Calculated properties

r2SCAN on HSE06 geometries run on m-HfO2, Cu–Sc complex (Cu_i–Sc_Hf), charge -1, spin 1/2, about C1 symmetry, nucleus: O with 4 Hf at 2.12 to 2.30 Å, 2.9 Å from the atom with the most spin (remark: this charge is never the stable one; in a test radical the isotropic part was over 25% off the all-electron value) finished: ¹⁷O isotropic hyperfine coupling constant = -18.5 MHz, anisotropic part b of the ¹⁷O hyperfine interaction (A∥ = a_iso + 2b) = -7.41 MHz
DFT-HSE06 run on corundum (Al2O3), La–Ca complex (La_Al–Ca_Al), charge 0, spin 1/2, about C1 symmetry, nucleus: O with 4 Al at 1.84 to 1.98 Å, 2.74 Å from the atom with the most spin finished: ¹⁷O isotropic hyperfine coupling constant = -3.55 MHz, anisotropic part b of the ¹⁷O hyperfine interaction (A∥ = a_iso + 2b) = -3.70 MHz, ¹⁷O quadrupole coupling constant = 2.28 MHz, EFG asymmetry parameter η = 0.37, site spin magnetisation (Voronoi-cell integration) = 0.019 electrons, spin-up minus spin-down s occupation in the atom's PAW sphere = 0.001 electrons